First-principles data

chromium(III) oxychloride (CrOCl) in Pmmn (transition: Curie) was studied in r²SCAN+U fit to orders, Monte Carlo, where its Curie temperature from exchange parameters fitted to energies of magnetic configurations equals 61 K.

Within r²SCAN+rVV10, CaBeZnAs2 in P3m1 is found to have a density of 4.58 g/cm3, an energy relative to the most stable decomposition products of 43 meV per atom and a cohesive energy of 3.52 eV per atom.

CsYS₄ in P4/nbm was studied in r²SCAN+rVV10, where its density equals 3.84 g/cm3, its energy relative to the most stable decomposition products equals 2 meV per atom and its cohesive energy equals 4.38 eV per atom.

La(SeO4)Br in C2/m was studied in a learned potential, harmonic, on a structure that the potential relaxed and DFT didn't, where its lowest Γ-point optical phonon frequency from a machine-learned potential (negative if imaginary) equals 40 cm^-1, its maximum phonon frequency at Γ from a machine-learned interatomic potential (no NAC) equals 961 cm^-1, its MLIP-predicted frequency of the softest cell-doubling mode (negative for an unstable mode) equals 14 cm^-1, its frequency of the most unstable phonon mode with a machine-learned interatomic potential (negative, or 0 if all modes are stable) equals -12 cm^-1 and its highest phonon wavenumber calculated with a machine-learning force field equals 1009 cm^-1.

PbThOS₂ in P4/nmm was studied in r²SCAN+rVV10, where its net magnetization equals 0.00 μB/atom.

lanthanum lutetium oxide (LaLuO₃) in R3̄ was studied in r²SCANh, where its net magnetization equals 0.00 μB/atom.

Within HSE06, AgAuCl₂ in P4₁22 is found to have a theoretical band gap of 2.65 eV.

K₂NiAs₂ in Cmcm was studied in PBE, where its density equals 3.62 g/cm3, its energy relative to the most stable decomposition products equals 167 meV per atom, its cohesive energy equals 2.75 eV per atom and its electronic DOS g(EF) equals 0.79 per eV per atom.

Mn6Fe3Ga in I41md was studied in r2SCAN, where its max. atomic moment equals 3.76 μ_B, its spontaneous magnetization equals 0.00 T, its absolute spin polarisation at the Fermi level equals 0.0 % and its energy change from FM to the most stable non-FM ordering equals -132 meV per magnetic atom.

Within HSE06, CsAuI₂Br in I4/mmm is found to have a theoretical lowest direct bandgap of 0.79 eV.

MnTiO₂F₂ in Pmmm was studied in r²SCAN+U, where its E_form equals -3.03 eV per atom.

Within r2SCAN, Ag₂CaO₂ in I4₁/amd is found to have a net magnetization of 0.00 μB/atom.

Within r²SCAN+U, K₂MnPdF₆ in P4/mmm is found to have a density of 3.82 g/cm3.

Within vdW-DF-cx, Sm(OH)Se·H₂O in Cm is found to have a mean atomic volume of 13.2 Å3/atom.

Within r2SCAN, Cu₄ZnFeGe₂S₈ in Amm2 is found to have a mean atomic volume of 18.5 Å3/atom.

Within r²SCAN disordered spins, mean field, KNiRuO₄ in P1̄ (transition: Curie) is found to have a TC^MFA (disordered spins) of 414 K.